When Br at the O position (Br_O) in rutile tin dioxide is calculated with DD-RSH-CAM, the distance from the Br atom to its nearest neighbour, Sn (charge +1) is 2.43 Å and the displacement of the Br atom from the lattice site (charge +1) is 0.45 Å.